Computed values

TaO2F (Imma), holes by HSE06 + spin-orbit coupling -> maximum power factor per unit relaxation time (PF/τ) at 300 K 26 ×10¹⁰ W/(m K² s), maximum power factor per unit relaxation time (PF/τ) at 600 K 48 ×10¹⁰ W/(m K² s), maximum power factor per unit relaxation time (PF/τ) at 900 K 64 ×10¹⁰ W/(m K² s)